{"formula": "GaRhZr2", "sg": "P2_1/m, No. 11", "xc": "r²SCAN", "n(Ga 4p) per atom summed over filled states": 2.5, "occupied Ga 4p band centre relative to EF [eV]": -2.40}
{"formula": "GeNbP3O12", "sg": "R3c, No. 161", "xc": "r²SCAN", "n(Ge 4s) per atom summed over filled states": 0.5, "occupied Ge 4s band center relative to the valence band maximum [eV]": -9.98, "n(Ge 4p) per atom summed over filled states": 1.0, "occupied Ge 4p band center relative to the valence band maximum [eV]": -6.74, "n(Nb 4d) per atom summed over filled states": 2.5, "occupied Nb 4d band center relative to the valence band maximum [eV]": -4.69}
{"formula": "CrPtCuO6", "sg": "C2/c, No. 15", "xc": "r²SCAN+U", "n(Cu 3d) per atom summed over filled states": 9.1, "occupied Cu 3d band centre relative to EF [eV]": -4.04, "n(Pt 5d) per atom summed over filled states": 7.3, "occupied Pt 5d band centre relative to EF [eV]": -4.78, "n(Cr 3d) per atom summed over filled states": 3.9, "occupied Cr 3d band centre relative to EF [eV]": -3.51}
{"formula": "TlGeClF6", "sg": "P1, No. 1", "xc": "r²SCAN", "n(Tl 6s) per atom summed over filled states": 0.8, "occupied Tl 6s band center relative to the valence band maximum [eV]": -5.23, "n(Tl 6p) per atom summed over filled states": 0.6, "occupied Tl 6p band center relative to the valence band maximum [eV]": -3.07, "n(Ge 4s) per atom summed over filled states": 0.5, "occupied Ge 4s band center relative to the valence band maximum [eV]": -7.33}
{"formula": "Zn3CuPt6", "sg": "P2_1/m, No. 11", "xc": "r²SCAN", "n(Pt 5d) per atom summed over filled states": 9.2, "occupied Pt 5d band centre relative to EF [eV]": -3.15, "n(Cu 3d) per atom summed over filled states": 9.7, "occupied Cu 3d band centre relative to EF [eV]": -2.36, "n(Zn 3d) per atom summed over filled states": 10, "occupied Zn 3d band centre relative to EF [eV]": -7.22}
{"formula": "AcSbF8", "sg": "P2_1/m, No. 11", "xc": "r²SCAN", "n(Ac 6d) per atom summed over filled states": 0.8, "occupied Ac 6d band center relative to the valence band maximum [eV]": -2.00, "n(Ac 5f) per atom summed over filled states": 0.4, "occupied Ac 5f band center relative to the valence band maximum [eV]": -1.44, "n(Sb 5s) per atom summed over filled states": 0.6, "occupied Sb 5s band center relative to the valence band maximum [eV]": -7.89}
{"formula": "Ga6PdRu5", "sg": "Immm, No. 71", "xc": "r²SCAN", "n(Ru 4d) per atom summed over filled states": 7.5, "occupied Ru 4d band centre relative to EF [eV]": -2.02, "n(Pd 4d) per atom summed over filled states": 9.2, "occupied Pd 4d band centre relative to EF [eV]": -3.61, "n(Ga 4s) per atom summed over filled states": 0.9, "occupied Ga 4s band centre relative to EF [eV]": -7.50}
{"formula": "Au5AgMg3", "sg": "P6_3/mcm, No. 193", "xc": "r²SCAN", "n(Ag 4d) per atom summed over filled states": 9.9, "occupied Ag 4d band centre relative to EF [eV]": -4.86, "n(Au 5d) per atom summed over filled states": 9.8, "occupied Au 5d band centre relative to EF [eV]": -4.80}
{"formula": "IrRuCoTa", "sg": "Pmmm, No. 47", "xc": "r²SCAN", "n(Ta 5d) per atom summed over filled states": 3.9, "occupied Ta 5d band centre relative to EF [eV]": -3.37, "n(Co 3d) per atom summed over filled states": 7.7, "occupied Co 3d band centre relative to EF [eV]": -2.13, "n(Ru 4d) per atom summed over filled states": 7.3, "occupied Ru 4d band centre relative to EF [eV]": -2.79}
{"formula": "YTaN2", "sg": "R-3m", "xc": "r²SCAN", "n(Y 4d) per atom summed over filled states": 1.7, "occupied Y 4d band centre relative to EF [eV]": -4.29, "n(Ta 5d) per atom summed over filled states": 3.1, "occupied Ta 5d band centre relative to EF [eV]": -4.39, "n(N 2p) per atom summed over filled states": 4.1, "occupied N 2p band centre relative to EF [eV]": -5.41}
{"formula": "RuCa2N2", "sg": "C2/m, No. 12", "xc": "r²SCAN", "n(Ru 4d) per atom summed over filled states": 6.8, "occupied Ru 4d band centre relative to EF [eV]": -3.23, "n(N 2p) per atom summed over filled states": 4.4, "occupied N 2p band centre relative to EF [eV]": -3.92}
{"formula": "LuI3O9", "sg": "P2_1/c, No. 14", "xc": "r²SCAN", "n(Lu 5d) per atom summed over filled states": 1.2, "occupied Lu 5d band center relative to the valence band maximum [eV]": -3.25, "n(Lu 4f) per atom summed over filled states": 14, "occupied Lu 4f band center relative to the valence band maximum [eV]": -1.81, "n(I 5p) per atom summed over filled states": 2.2, "occupied I 5p band center relative to the valence band maximum [eV]": -4.91}
{"formula": "CaLa2ZrO6", "sg": "R-3", "xc": "r²SCAN", "n(O 2p) per atom summed over filled states": 4.9, "occupied O 2p band center relative to the valence band maximum [eV]": -1.46}
{"formula": "CaBaSi", "sg": "Pnma, No. 62", "xc": "r²SCAN", "n(Ba 5p) per atom summed over filled states": 6.0, "occupied Ba 5p band center relative to the valence band maximum [eV]": -13.76, "n(Si 3p) per atom summed over filled states": 4.4, "occupied Si 3p band center relative to the valence band maximum [eV]": -0.83}
{"formula": "GaIn2Ir2NiTi3", "sg": "Amm2, No. 38", "xc": "r²SCAN", "n(Ti 3d) per atom summed over filled states": 2.8, "occupied Ti 3d band centre relative to EF [eV]": -2.27, "n(Ni 3d) per atom summed over filled states": 8.9, "occupied Ni 3d band centre relative to EF [eV]": -2.14, "n(Ir 5d) per atom summed over filled states": 8.0, "occupied Ir 5d band centre relative to EF [eV]": -3.33}
{"formula": "AmTl3Se3", "sg": "P2_1/m, No. 11", "xc": "r²SCAN+rVV10", "n(Se 4p) per atom summed over filled states": 4.4, "occupied Se 4p band centre relative to EF [eV]": -2.30}
{"formula": "C12H16Br4CuN2", "sg": "P-1, No. 2", "xc": "r²SCAN+rVV10", "n(C 2p) per atom summed over filled states": 2.8, "occupied C 2p band center relative to the valence band maximum [eV]": -5.37, "n(Br 4p) per atom summed over filled states": 5.6, "occupied Br 4p band center relative to the valence band maximum [eV]": -1.33}
{"formula": "RhBaGe", "sg": "P4/nmm, No. 129", "xc": "r²SCAN+rVV10", "n(Ba 5p) per atom summed over filled states": 6.0, "occupied Ba 5p band centre relative to EF [eV]": -14.14, "n(Rh 4d) per atom summed over filled states": 8.4, "occupied Rh 4d band centre relative to EF [eV]": -2.88, "n(Ge 4s) per atom summed over filled states": 1.6, "occupied Ge 4s band centre relative to EF [eV]": -8.81}
{"formula": "NiBiIO6", "sg": "P-31c, No. 163", "xc": "r²SCAN", "n(I 5p) per atom summed over filled states": 1.4, "occupied I 5p band center relative to the valence band maximum [eV]": -7.29, "n(O 2p) per atom summed over filled states": 4.9, "occupied O 2p band center relative to the valence band maximum [eV]": -3.68}
{"formula": "ordered ZrGe0.5Si0.5", "sg": "P2_1/m, No. 11", "xc": "r²SCAN", "n(Si 3p) per atom summed over filled states": 2.8, "occupied Si 3p band centre relative to EF [eV]": -3.79}
{"formula": "Al2Bi2Cs2O7", "sg": "P-3m1, No. 164", "xc": "r²SCAN", "n(Al 3p) per atom summed over filled states": 0.7, "occupied Al 3p band center relative to the valence band maximum [eV]": -2.59, "n(O 2p) per atom summed over filled states": 5.1, "occupied O 2p band center relative to the valence band maximum [eV]": -1.53}
{"formula": "AlCsP2S7", "sg": "C2, No. 5", "xc": "r²SCAN+rVV10", "n(Cs 5p) per atom summed over filled states": 6.0, "occupied Cs 5p band center relative to the valence band maximum [eV]": -7.15, "n(Al 3p) per atom summed over filled states": 1.7, "n(P 3p) per atom summed over filled states": 2.8, "n(S 3p) per atom summed over filled states": 4.6, "occupied S 3p band center relative to the valence band maximum [eV]": -2.26}
{"formula": "ZrNp3Rb3Se8", "sg": "R-3m, No. 166", "xc": "r²SCAN+rVV10", "n(Rb 4p) per atom summed over filled states": 6.0, "occupied Rb 4p band center relative to the valence band maximum [eV]": -11.74, "n(Np 6d) per atom summed over filled states": 1.9, "n(Np 5f) per atom summed over filled states": 4.2, "occupied Np 5f band center relative to the valence band maximum [eV]": -0.63, "n(Zr 4d) per atom summed over filled states": 2.6}
{"formula": "Gd3WO6(BO3)", "sg": "P63", "xc": "r²SCAN", "n(Gd 5d) per atom summed over filled states": 1.1, "occupied Gd 5d band center relative to the valence band maximum [eV]": -2.71, "n(Gd 4f) per atom summed over filled states": 7.1, "occupied Gd 4f band center relative to the valence band maximum [eV]": -2.15, "n(W 5d) per atom summed over filled states": 3.0, "occupied W 5d band center relative to the valence band maximum [eV]": -4.15}